an isolated neutral Ti–Te atom pair (lowest-energy electronic solution found, vs. two non-interacting atoms) was studied in scalar-relativistic Hartree-Fock (remark: not checked against measurements), where its interaction energy at a separation of 0.6 Å equals 1070.0 eV, its interaction energy at a separation of 0.7 Å equals 629.8 eV, its interaction energy at a separation of 0.8 Å equals 398.2 eV, its interaction energy at a separation of 0.9 Å equals 265.2 eV, its interaction energy at a separation of 1 Å equals 181.4 eV and its interaction energy at a separation of 1.1 Å equals 123.0 eV.